First-principles data

At the r2SCAN+SOC level, NiErBC [P4/nmm] (remark: The undoped crystal's own electrons and holes change the coefficient by 10 μV/K or more up to 10²¹ per cm³ at 300 K, up to 10²¹ at 600 K and up to 10²¹ at 900 K, and the second set's often at heavier doping and lower temperature too. Those values, of which some even have their sign reversed, hang on the overlap, and on giving electrons and holes the same relaxation time. r2SCAN can close a real gap) shows a thermoelectric power of the undoped crystal parallel to the a axis at 300 K of 0 μV K⁻¹, a thermoelectric power of the undoped crystal parallel to the a axis at 600 K of 0 μV K⁻¹, a thermoelectric power of the undoped crystal parallel to the a axis at 900 K of -2 μV K⁻¹, a thermoelectric power of the undoped crystal parallel to the c axis at 300 K of -7 μV K⁻¹, a thermoelectric power of the undoped crystal parallel to the c axis at 600 K of -12 μV K⁻¹ and a thermoelectric power of the undoped crystal parallel to the c axis at 900 K of -16 μV K⁻¹.